| crystal | space group | method | remark | formation energy per atom [eV per atom] |
|---|---|---|---|---|
| ordered Sr0.5Ca1.5GeO4 | Amm2 | r²SCAN | - | -2.72 |
| Rb4OBr2 | I4/mmm | LDA | doubtful: it includes the strain energy of another functional's geometry | -1.63 |
| Pb6S5Te | P2/m | HSE06 | - | -0.53 |
| AlGa3N2PSb | Imm2 | HSE06 | doubtful: it includes the strain energy of another functional's geometry | -0.14 |
| Lu12AsPS8 | Amm2 | PBEsol | - | -1.70 |
| Y5Ir2O12 | C2/m | SevenNet-0 (machine-learned potential) | - | -2.64 |
| MnCrAl2B2 | C2/m | r²SCAN | doubtful: it includes the strain energy of another functional's geometry | -0.26 |
| ordered MoAs0.5P0.5 | Pmc21 | PBEsol | - | -0.46 |